Calculated properties

[a collision-limit estimate on CCSD(T)//PBE0-D3(BJ)] gas-phase reaction [Hf(SiH3)4]2 → 2 Hf(SiH3)4 (remark: not checked against measurements): log10 of the upper limit to the high-pressure-limit rate constant (s⁻¹) at 200 °C = -24.9, log10 of the upper limit to the high-pressure-limit rate constant (s⁻¹) at 300 °C = -16.3, log10 of the upper limit to the high-pressure-limit rate constant (s⁻¹) at 400 °C = -10.2
[a collision-limit estimate on CCSD(T)//PBE0-D3(BJ)] gas-phase reaction WOCl4(PH3) → WOCl4 + PH3 (remark: not checked against measurements): log10 of the upper limit to the high-pressure-limit rate constant (s⁻¹) at 200 °C = 12.4
[a collision-limit estimate on r²SCAN-D4//PBE0-D3(BJ)] gas-phase reaction LaCp2(iBu) → LaCp2 + iBu (remark: not checked against measurements): log10 of the upper limit to the high-pressure-limit rate constant (s⁻¹) at 200 °C = -6.0, log10 of the upper limit to the high-pressure-limit rate constant (s⁻¹) at 300 °C = -1.4, log10 of the upper limit to the high-pressure-limit rate constant (s⁻¹) at 400 °C = 1.9
[a collision-limit estimate on ωB97M(2)//PBE0-D3(BJ)] gas-phase reaction Mn(SiH3)(CO)5 → Mn(CO)5 + SiH3 (remark: not checked against measurements): log10 of the upper limit to the high-pressure-limit rate constant (s⁻¹) at 200 °C = -13.2, log10 of the upper limit to the high-pressure-limit rate constant (s⁻¹) at 300 °C = -7.7, log10 of the upper limit to the high-pressure-limit rate constant (s⁻¹) at 400 °C = -3.8
[a collision-limit estimate on ωB97M-V//PBE0-D3(BJ)] the gas-phase reaction LaCp2(OtBu) → LaCp2 + OtBu (remark: not checked against measurements): log10 of the upper limit to the high-pressure-limit rate constant (s⁻¹) at 200 °C = -34.6, log10 of the upper limit to the high-pressure-limit rate constant (s⁻¹) at 300 °C = -25.1, log10 of the upper limit to the high-pressure-limit rate constant (s⁻¹) at 400 °C = -18.5
[a collision-limit estimate on ωB97M(2)//PBE0-D3(BJ)] gas-phase reaction GaH2Me → GaH2 + Me (remark: not checked against measurements): log10 of the upper limit to the high-pressure-limit rate constant (s⁻¹) at 200 °C = -18.1, log10 of the upper limit to the high-pressure-limit rate constant (s⁻¹) at 300 °C = -11.9, log10 of the upper limit to the high-pressure-limit rate constant (s⁻¹) at 400 °C = -7.5
[a collision-limit estimate on PBE0-D3(BJ)] gas-phase reaction [Li(OMe)]2 → 2 Li(OMe) (remark: not checked against measurements): log10 of the upper limit to the high-pressure-limit rate constant (s⁻¹) at 400 °C = -1.5
[a collision-limit estimate on CCSD(T)//PBE0-D3(BJ)] gas-phase reaction ZnCl(Me-amd) → ZnCl + Me-amd, Me-amd: N,N'-dimethylacetamidinato (remark: not checked against measurements; the program warned about an electronic state): log10 of the upper limit to the high-pressure-limit rate constant (s⁻¹) at 200 °C = -23.9, log10 of the upper limit to the high-pressure-limit rate constant (s⁻¹) at 300 °C = -16.4, log10 of the upper limit to the high-pressure-limit rate constant (s⁻¹) at 400 °C = -11.1
[a collision-limit estimate on CCSD(T)//PBE0-D3(BJ)] gas-phase reaction W(CO)5(NMe3) → W(CO)4(NMe3) + CO (remark: not checked against measurements): log10 of the upper limit to the high-pressure-limit rate constant (s⁻¹) at 200 °C = 0.6, log10 of the upper limit to the high-pressure-limit rate constant (s⁻¹) at 300 °C = 3.6, log10 of the upper limit to the high-pressure-limit rate constant (s⁻¹) at 400 °C = 5.8
[a collision-limit estimate on r²SCAN-D4//PBE0-D3(BJ)] gas-phase reaction Fe(CO)4(CNMe) → Fe(CO)3(CNMe) + CO, CNMe: methyl isocyanide (remark: not checked against measurements; a ground state's spin is unsure): log10 of the upper limit to the high-pressure-limit rate constant (s⁻¹) at 200 °C = -0.5, log10 of the upper limit to the high-pressure-limit rate constant (s⁻¹) at 300 °C = 3.1, log10 of the upper limit to the high-pressure-limit rate constant (s⁻¹) at 400 °C = 5.5
[a collision-limit estimate on ωB97M(2)//PBE0-D3(BJ)] gas-phase reaction Sn(iPr-amd)2 → Sn(iPr-amd) + iPr-amd, iPr-amd: N,N'-diisopropylacetamidinato (remark: not checked against measurements): log10 of the upper limit to the high-pressure-limit rate constant (s⁻¹) at 400 °C = -2.0
[a collision-limit estimate on CCSD(T)//PBE0-D3(BJ)] gas-phase reaction [Cu(Me-amd)]2 → 2 Cu(Me-amd), Me-amd: N,N'-dimethylacetamidinato (remark: not checked against measurements): log10 of the upper limit to the high-pressure-limit rate constant (s⁻¹) at 200 °C = -27.3
[a collision-limit estimate on ωB97M-V//PBE0-D3(BJ)] gas-phase reaction In(OAc)3 → In(OAc)2 + OAc (remark: not checked against measurements): log10 of the upper limit to the high-pressure-limit rate constant (s⁻¹) at 200 °C = -25.1, log10 of the upper limit to the high-pressure-limit rate constant (s⁻¹) at 300 °C = -17.1, log10 of the upper limit to the high-pressure-limit rate constant (s⁻¹) at 400 °C = -11.5
[a collision-limit estimate on ωB97M-V//PBE0-D3(BJ)] gas-phase reaction AlH2Me → AlHMe + H (remark: not checked against measurements): log10 of the upper limit to the high-pressure-limit rate constant (s⁻¹) at 200 °C = -23.3, log10 of the upper limit to the high-pressure-limit rate constant (s⁻¹) at 300 °C = -16.3, log10 of the upper limit to the high-pressure-limit rate constant (s⁻¹) at 400 °C = -11.4
[a collision-limit estimate on ωB97M(2)//PBE0-D3(BJ)] gas-phase reaction Mg(C5Me5)2 → Mg(C5Me5) + C5Me5 (remark: not checked against measurements): log10 of the upper limit to the high-pressure-limit rate constant (s⁻¹) at 200 °C = -13.8, log10 of the upper limit to the high-pressure-limit rate constant (s⁻¹) at 300 °C = -7.8, log10 of the upper limit to the high-pressure-limit rate constant (s⁻¹) at 400 °C = -3.5
[a collision-limit estimate on CCSD(T)//PBE0-D3(BJ)] gas-phase reaction ZnMePh → ZnMe + Ph (remark: not checked against measurements): log10 of the upper limit to the high-pressure-limit rate constant (s⁻¹) at 200 °C = -21.7, log10 of the upper limit to the high-pressure-limit rate constant (s⁻¹) at 300 °C = -14.7, log10 of the upper limit to the high-pressure-limit rate constant (s⁻¹) at 400 °C = -9.8
[a collision-limit estimate on CCSD(T)//PBE0-D3(BJ)] the gas-phase reaction Ti(OMe)3(OtBu) → Ti(OMe)3 + OtBu (remark: not checked against measurements): log10 of the upper limit to the high-pressure-limit rate constant (s⁻¹) at 200 °C = -25.6, log10 of the upper limit to the high-pressure-limit rate constant (s⁻¹) at 300 °C = -17.6, log10 of the upper limit to the high-pressure-limit rate constant (s⁻¹) at 400 °C = -12.0
[a collision-limit estimate on r²SCAN-D4//PBE0-D3(BJ)] the gas-phase reaction Pd(C5Me5)2 → Pd(C5Me5) + C5Me5 (remark: not checked against measurements; a ground state's spin is unsure): log10 of the upper limit to the high-pressure-limit rate constant (s⁻¹) at 200 °C = -7.5, log10 of the upper limit to the high-pressure-limit rate constant (s⁻¹) at 300 °C = -2.5, log10 of the upper limit to the high-pressure-limit rate constant (s⁻¹) at 400 °C = 1.0
[a collision-limit estimate on CCSD(T)//PBE0-D3(BJ)] the gas-phase reaction NiCl2 → NiCl + Cl (remark: not checked against measurements; the program warned about an electronic state; a large T1 diagnostic): log10 of the upper limit to the high-pressure-limit rate constant (s⁻¹) at 200 °C = -26.2, log10 of the upper limit to the high-pressure-limit rate constant (s⁻¹) at 300 °C = -18.7, log10 of the upper limit to the high-pressure-limit rate constant (s⁻¹) at 400 °C = -13.5
[a collision-limit estimate on CCSD(T)//PBE0-D3(BJ)] gas-phase reaction Ga(triaz) → Ga + triaz, triaz: 1,3-diisopropyltriazenido (remark: not checked against measurements; the program warned about an electronic state): log10 of the upper limit to the high-pressure-limit rate constant (s⁻¹) at 200 °C = -20.5, log10 of the upper limit to the high-pressure-limit rate constant (s⁻¹) at 300 °C = -13.9, log10 of the upper limit to the high-pressure-limit rate constant (s⁻¹) at 400 °C = -9.3
[a collision-limit estimate on CCSD(T)//PBE0-D3(BJ)] gas-phase reaction Li(C5Me5) → Li + C5Me5 (remark: not checked against measurements): log10 of the upper limit to the high-pressure-limit rate constant (s⁻¹) at 200 °C = -17.1, log10 of the upper limit to the high-pressure-limit rate constant (s⁻¹) at 300 °C = -11.1, log10 of the upper limit to the high-pressure-limit rate constant (s⁻¹) at 400 °C = -7.0
[a collision-limit estimate on ωB97M(2)//PBE0-D3(BJ)] gas-phase reaction LaCp2H → LaCp2 + H (remark: not checked against measurements): log10 of the upper limit to the high-pressure-limit rate constant (s⁻¹) at 200 °C = -14.6, log10 of the upper limit to the high-pressure-limit rate constant (s⁻¹) at 300 °C = -9.1, log10 of the upper limit to the high-pressure-limit rate constant (s⁻¹) at 400 °C = -5.3
[a collision-limit estimate on ωB97M-V//PBE0-D3(BJ)] gas-phase reaction AlMe2(SiH3) → AlMe2 + SiH3 (remark: not checked against measurements): log10 of the upper limit to the high-pressure-limit rate constant (s⁻¹) at 200 °C = -15.7, log10 of the upper limit to the high-pressure-limit rate constant (s⁻¹) at 300 °C = -9.9, log10 of the upper limit to the high-pressure-limit rate constant (s⁻¹) at 400 °C = -5.9
[a collision-limit estimate on ωB97M-V//PBE0-D3(BJ)] gas-phase reaction WOCl4(AsH3) → WOCl4 + AsH3 (remark: not checked against measurements; at the collision or kT/h limit): log10 of the upper limit to the high-pressure-limit rate constant (s⁻¹) at 200 °C = 13.0
[a collision-limit estimate on ωB97M(2)//PBE0-D3(BJ)] gas-phase reaction Ti(vinyl)(OMe)3 → Ti(OMe)3 + vinyl (remark: not checked against measurements): log10 of the upper limit to the high-pressure-limit rate constant (s⁻¹) at 200 °C = -10.9, log10 of the upper limit to the high-pressure-limit rate constant (s⁻¹) at 300 °C = -5.6, log10 of the upper limit to the high-pressure-limit rate constant (s⁻¹) at 400 °C = -1.8
[a collision-limit estimate on ωB97M-V//PBE0-D3(BJ)] gas-phase reaction [ZnMe(OMe)]2 → 2 ZnMe(OMe) (remark: not checked against measurements): log10 of the upper limit to the high-pressure-limit rate constant (s⁻¹) at 200 °C = 1.4, log10 of the upper limit to the high-pressure-limit rate constant (s⁻¹) at 300 °C = 4.4, log10 of the upper limit to the high-pressure-limit rate constant (s⁻¹) at 400 °C = 6.6
[a collision-limit estimate on r²SCAN-D4//PBE0-D3(BJ)] gas-phase reaction Zr(SiH3)4 → Zr(SiH3)3 + SiH3 (remark: not checked against measurements): log10 of the upper limit to the high-pressure-limit rate constant (s⁻¹) at 300 °C = -1.5, log10 of the upper limit to the high-pressure-limit rate constant (s⁻¹) at 400 °C = 1.4
[a collision-limit estimate on r²SCAN-D4//PBE0-D3(BJ)] gas-phase reaction [Be(OMe)2]2 → 2 Be(OMe)2 (remark: not checked against measurements): log10 of the upper limit to the high-pressure-limit rate constant (s⁻¹) at 200 °C = -4.9, log10 of the upper limit to the high-pressure-limit rate constant (s⁻¹) at 300 °C = -0.4, log10 of the upper limit to the high-pressure-limit rate constant (s⁻¹) at 400 °C = 2.8
[a collision-limit estimate on CCSD(T)//PBE0-D3(BJ)] gas-phase reaction Ti(NHtBu)(OMe)3 → Ti(OMe)3 + NHtBu (remark: not checked against measurements): log10 of the upper limit to the high-pressure-limit rate constant (s⁻¹) at 200 °C = -15.9, log10 of the upper limit to the high-pressure-limit rate constant (s⁻¹) at 300 °C = -9.5, log10 of the upper limit to the high-pressure-limit rate constant (s⁻¹) at 400 °C = -5.0
[a collision-limit estimate on CCSD(T)//PBE0-D3(BJ)] gas-phase reaction Ru(Me-amd)2(CO)2 → Ru(Me-amd)(CO)2 + Me-amd, Me-amd: N,N'-dimethylacetamidinato (remark: not checked against measurements; the program warned about an electronic state): log10 of the upper limit to the high-pressure-limit rate constant (s⁻¹) at 200 °C = -13.8, log10 of the upper limit to the high-pressure-limit rate constant (s⁻¹) at 300 °C = -7.6, log10 of the upper limit to the high-pressure-limit rate constant (s⁻¹) at 400 °C = -3.3
[a collision-limit estimate on CCSD(T)//PBE0-D3(BJ)] gas-phase reaction Cu(OH) → Cu + OH (remark: not checked against measurements; a large T1 diagnostic; the program warned about an electronic state): log10 of the upper limit to the high-pressure-limit rate constant (s⁻¹) at 200 °C = -19.4, log10 of the upper limit to the high-pressure-limit rate constant (s⁻¹) at 300 °C = -13.3, log10 of the upper limit to the high-pressure-limit rate constant (s⁻¹) at 400 °C = -9.0
[a collision-limit estimate on PBE0-D3(BJ)] gas-phase reaction [Sr(Me-amd)2]2 → 2 Sr(Me-amd)2, Me-amd: N,N'-dimethylacetamidinato (remark: not checked against measurements): log10 of the upper limit to the high-pressure-limit rate constant (s⁻¹) at 200 °C = -1.9, log10 of the upper limit to the high-pressure-limit rate constant (s⁻¹) at 300 °C = 1.7, log10 of the upper limit to the high-pressure-limit rate constant (s⁻¹) at 400 °C = 4.2